H-terminated Si(111) with one H per top-layer Si atom, etch step (*Si)GeCl3 + HF(g) → *SiH + GeCl3F(g) (HF breaking the last Ge-Si back bond), periodic surface cell, 1.15 nm² in area / ωB97M-V//r²SCAN+rVV10 with a CCSD(T) cluster correction (remark: r2SCAN+rVV10 missed its lab check on barriers) / activation barrier (from the adsorbed state): 2.74 eV / transition-state energy (relative to the separated reactants): 2.52 eV / reverse barrier (from the adsorbed products): 2.43 eV
SiOCH, modeled as methylated amorphous SiO2 with 2.8 Si-CH3 and 1.4 OH per nm², reaction HexSH → C6H13S* + H* (by S-H scission, opening one of the surface's Si-O bonds; HexSH = hexanethiol), 1.45 nm² of surface per supercell / HSE06-D3(BJ)//r²SCAN+rVV10 (remark: r2SCAN+rVV10 missed its lab check on barriers; one patch of a glass that a learned potential made; the slab may have a lower form) / activation barrier (from the adsorbed state): 1.88 eV / transition-state energy (relative to the separated reactants): 0.90 eV